Computed values

Crystal & Space group & Theory & Result \\
\hline
Ac2Lu2TeS5 & Amm2 & HSE06 & density 6.862 g cm⁻³; mean distance to the closest neighbouring atom 2.771 angstrom; cell length a 10.32 angstrom; b 4.000 angstrom; c lattice constant 12.81 angstrom; average bond length from S to its 2 closest atoms 2.705 angstrom \\
BaS3SeSrTi & P21 & HSE06 & density 3.743 g cm⁻³; mean distance to the closest neighbouring atom 2.501 angstrom; cell length a 6.913 angstrom; c lattice constant 8.716 angstrom; conventional unit cell angle β 108.2 °; mean nearest-neighbor distance dNN(S) 2.239 angstrom \\
S2SeZn3 & P31m & r2SCAN & density 4.557 g cm⁻³; mean distance to the closest neighbouring atom 2.350 angstrom; cell length a 6.703 angstrom; c lattice constant 6.354 angstrom; mean distance d_avg of the 4 nearest atoms from the Zn site 2.375 angstrom \\
NNiSY & R-3m & r²SCAN+D3(BJ) & density 4.891 g cm⁻³; mean distance to the closest neighbouring atom 2.194 angstrom; cell length a 3.648 angstrom; c lattice constant 34.23 angstrom; mean distance d_avg of the 4 nearest atoms from the Ni site 2.091 angstrom \\
intermetallic Nb3Pb & Cmcm & PBEsol & density 10.65 g cm⁻³; mean distance to the closest neighbouring atom 2.781 angstrom; cell length a 5.821 angstrom; b 10.65 angstrom; c lattice constant 4.885 angstrom; mean distance d_avg of the 10 nearest atoms from the Nb site 2.947 angstrom \\
intermetallic Y6Ag3AuIn2 & I4mm & r2SCAN & density 7.221 g cm⁻³; mean distance to the closest neighbouring atom 3.139 angstrom; cell length a 5.144 angstrom; c lattice constant 22.31 angstrom; average bond length from Ag to its 8 closest atoms 3.139 angstrom; average bond length from Au to its 8 closest atoms 3.124 angstrom \\
Br5ClIn2Tl2 & P1 & PBEsol & density 5.154 g cm⁻³; mean distance to the closest neighbouring atom 2.802 angstrom; cell length a 7.719 angstrom; b 7.806 angstrom; c lattice constant 7.904 angstrom; mean nearest-neighbor distance dNN(Cl) 2.565 angstrom \\
Cu2InPSe4 & I-42m & r2SCAN & density 5.114 g cm⁻³; mean distance to the closest neighbouring atom 2.453 angstrom; cell length a 5.726 angstrom; c lattice constant 11.66 angstrom; mean distance d_avg of the 4 nearest atoms from the In site 2.629 angstrom \\
intermetallic MgMo2Au3 & P4/mmm & r2SCAN & density 13.63 g cm⁻³; mean distance to the closest neighbouring atom 2.783 angstrom; cell length a 2.783 angstrom; c lattice constant 12.70 angstrom; mean distance d_avg of the 12 nearest atoms from the Au site 2.854 angstrom \\
hafnium molybdenum oxide HfMo2O8 & P-3m1 & HSE06+D3 & density 4.610 g cm⁻³; mean distance to the closest neighbouring atom 1.769 angstrom; cell length a 5.825 angstrom; c lattice constant 6.111 angstrom; average bond length from Mo to its 4 closest atoms 1.754 angstrom \\
intermetallic La6Zn4AlGa & I4/mmm & r2SCAN & density 6.166 g cm⁻³; mean distance to the closest neighbouring atom 3.254 angstrom; cell length a 5.282 angstrom; c lattice constant 23.00 angstrom; average bond length from Ga to its 8 closest atoms 3.278 angstrom; average bond length from Al to its 8 closest atoms 3.278 angstrom \\
C2GePb5 & P3m1 & PBEsol & density 9.343 g cm⁻³; mean distance to the closest neighbouring atom 2.372 angstrom; cell length a 3.641 angstrom; c lattice constant 17.54 angstrom; Pb-site bond distance averaged over the first neighbor shell 2.820 angstrom \\
intermetallic Ir2PtNiAl2 & P4mm & r2SCAN & density 14.41 g cm⁻³; mean distance to the closest neighbouring atom 2.513 angstrom; cell length a 2.922 angstrom; c lattice constant 9.339 angstrom; Ir-site bond distance averaged over the first neighbor shell 2.704 angstrom \\
K2NaLiSe2 & P-4m2 & PBEsol & density 2.796 g cm⁻³; mean distance to the closest neighbouring atom 2.960 angstrom; cell length a 4.601 angstrom; c lattice constant 7.464 angstrom; mean distance d_avg of the 9 nearest atoms from the K site 3.419 angstrom \\
KScTi2O6 & Imm2 & HSE06 & density 4.157 g cm⁻³; mean distance to the closest neighbouring atom 1.985 angstrom; cell length a 5.502 angstrom; b 7.499 angstrom; c lattice constant 5.340 angstrom; mean distance d_avg of the 6 nearest atoms from the Ti site 1.971 angstrom \\
Nb2S3Se3Sn & P3m1 & r²SCAN+D3(BJ) & density 5.385 g cm⁻³; mean distance to the closest neighbouring atom 2.559 angstrom; cell length a 3.534 angstrom; c lattice constant 18.18 angstrom; mean distance d_avg of the 6 nearest atoms from the Nb site 2.581 angstrom \\